AlMe2Cl adsorbed on bare Si(100), with buckled dimers (p(2×2)), coverage 0.85 per nm², reacted: split into AlCH3Cl (on Si) and CH3 (on Si), 1 Al-C bond opened by ωB97M-V//r²SCAN+rVV10 (remark: the same calculation in r2SCAN+rVV10 missed its lab check; counts from the monomer, though the vapour can be largely dimers; other products may be lower) → reactive adsorption energy E_ads vs. gas-phase adsorbate (more negative = stronger binding) -2.75 eV
CO2 on an amorphous SiO2 film surface with [OH] = 4.1 nm⁻², coverage 0.69 per nm², reacted: its C on 1 O, 1 of its O on 1 Si, inserted into a surface bond, and in the surface 1 Si-O bond opened by rev-vdW-DF2//r²SCAN+rVV10 (remark: the same calculation in r2SCAN+rVV10 missed its lab check; one small patch, and a learned potential made the glass; the surface is metastable, as it has a lower form; other products may be lower) → reactive adsorption energy E_ads vs. gas-phase adsorbate (more negative = stronger binding) -0.33 eV